First-principles data

When one CO molecule in densified SiO2 glass (one supercell's bottleneck, ring window of 7 Si + 7 O atoms, centered 1.92 Å from the nearest atom of the guest-free host, minimum contact distance d(O–O) = 2.35 Å) is calculated with r2SCAN+rVV10 (remark: the glass is a bond-switching model), the hop distance over the barrier is 5.9 angstrom, the Δr_max of the glass atoms (initial to final state of the jump) is 0.3 angstrom, the single-hop migration barrier from the shallower site (coarser settings) is 1.49 eV and the hopping barrier for that one jump from its deeper minimum, using coarser settings is 1.98 eV.